| crystal | space group | case | method | remark | result |
|---|---|---|---|---|---|
| NZn | F-43m, No. 216 | keeping the CoN lattice | SCAN | - | electronic DOS in a window of about ±0.2 eV centered on the Fermi energy 0.592 states/eV per atom; average Fermi velocity 5.599 10⁵ m/s |
| IrSi₂Ti | Pmc2₁, No. 26 | - | DFT-LDA | - | electronic DOS in a window of about ±0.2 eV centered on the Fermi energy 0.606 states/eV per atom |
| CuScSe₂ | P4/mmm, No. 123 | - | HSE | - | electronic DOS in a window of about ±0.2 eV centered on the Fermi energy 0.226 states/eV per atom; average Fermi velocity 5.180 10⁵ m/s |
| AlN₃PSb₃ | P3m1, No. 156 | keeping the In₃AlN₃P lattice | r2SCAN+SOC | - | electronic DOS in a window of about ±0.2 eV centered on the Fermi energy 0.321 states/eV per atom |
| D022 tantalum trialuminide | I4/mmm, No. 139 | - | DFT-LDA | - | electronic DOS in a window of about ±0.2 eV centered on the Fermi energy 0.162 states/eV per atom; average Fermi velocity 3.271 10⁵ m/s |
| LiSb₄Y₂ | P-4m2, No. 115 | - | r²SCAN | - | electronic DOS in a window of about ±0.2 eV centered on the Fermi energy 0.338 states/eV per atom |
| MnP-type tungsten monophosphide | Pnma, No. 62 | - | HSE | - | electronic DOS in a window of about ±0.2 eV centered on the Fermi energy 0.273 states/eV per atom |
| Ca2AsSb2 | Immm | - | WC | - | electronic DOS in a window of about ±0.2 eV centered on the Fermi energy 0.283 states/eV per atom |
| N₂SrTa | R-3m, No. 166 | keeping the CaTaN₂ lattice | r²SCAN | - | electronic DOS in a window of about ±0.2 eV centered on the Fermi energy 0.323 states/eV per atom; average Fermi velocity 5.948 10⁵ m/s; direction-averaged Drude plasma frequency 5.388 eV; ab-plane unscreened plasma frequency 5.662 eV; unscreened plasma frequency along c 4.793 eV; orientationally averaged ρλ figure of merit 11.35 10⁻¹⁶ Ω m² |
| CdPt₃ | Pm-3m, No. 221 | - | AM05 | - | electronic DOS in a window of about ±0.2 eV centered on the Fermi energy 0.962 states/eV per atom |
| AsBi₂GaIn₂ | Cm, No. 8 | - | TASK | - | electronic DOS in a window of about ±0.2 eV centered on the Fermi energy 0.336 states/eV per atom |
| VNiSi | C2/m | on the lattice of TaNiSi | r²SCAN | - | electronic DOS in a window of about ±0.2 eV centered on the Fermi energy 0.791 states/eV per atom; direction-averaged Drude plasma frequency 2.912 eV; orientationally averaged ρλ figure of merit 14.90 10⁻¹⁶ Ω m² |
| CGd₃Sc | Pm-3m, No. 221 | - | HSE | - | electronic DOS in a window of about ±0.2 eV centered on the Fermi energy 0.771 states/eV per atom; electron spin polarization in an energy window around EF 45.03 %; VRH shear modulus G 28.19 GPa; E_Hill 74.04 GPa; C11 125.2 GPa; C12 36.54 GPa |
| CN₃Ti₂V₂ | Cmmm, No. 65 | - | DFT-LDA | - | electronic DOS in a window of about ±0.2 eV centered on the Fermi energy 0.518 states/eV per atom |
| LaTi₃ | P-6m2, No. 187 | - | HSE | - | electronic DOS in a window of about ±0.2 eV centered on the Fermi energy 0.828 states/eV per atom |
| beta-elemental tin | I4₁/amd, No. 141 | (100) biaxial strain, ε = +1.2% | HSE | - | electronic DOS in a window of about ±0.2 eV centered on the Fermi energy 0.415 states/eV per atom; average Fermi velocity 14.17 10⁵ m/s |
| Gd₂PtRu₃ | R-3m, No. 166 | - | PBEsol+U+SOC | - | electronic DOS in a window of about ±0.2 eV centered on the Fermi energy 0.758 states/eV per atom; maximum local spin moment 6.893 μB; largest absolute orbital contribution to an atom's magnetic moment 0.019 μB |
| Al₂RuW | Cmcm, No. 63 | - | r²SCAN | - | electronic DOS in a window of about ±0.2 eV centered on the Fermi energy 0.737 states/eV per atom |
| CoFeSiTa | F-43m, No. 216 | - | WC | - | electronic DOS in a window of about ±0.2 eV centered on the Fermi energy 0.270 states/eV per atom; average Fermi velocity 2.635 10⁵ m/s; electron spin polarization in an energy window around EF 91.12 %; maximum local spin moment 1.078 μB |
| Mo₃N₂W | Pmm2, No. 25 | - | MN15-L | - | electronic DOS in a window of about ±0.2 eV centered on the Fermi energy 0.349 states/eV per atom |
| SSeY₂ | R3m, No. 160 | - | r²SCAN | - | electronic DOS in a window of about ±0.2 eV centered on the Fermi energy 0.136 states/eV per atom; VRH shear modulus G 53.97 GPa; E_Hill 134.5 GPa; C11 148.5 GPa; C12 46.69 GPa; C13 62.05 GPa |
| Ba₂CuMg | R3m, No. 160 | - | SCAN | - | electronic DOS in a window of about ±0.2 eV centered on the Fermi energy 0.835 states/eV per atom; average Fermi velocity 3.794 10⁵ m/s |
| Ag₂Al₃Zn₃ | R32, No. 155 | - | OFR2 | doubtful | electronic DOS in a window of about ±0.2 eV centered on the Fermi energy 0.177 states/eV per atom |
| Sc4As3Te | Cmmm | - | HISS+SOC | - | electronic DOS in a window of about ±0.2 eV centered on the Fermi energy 0.214 states/eV per atom |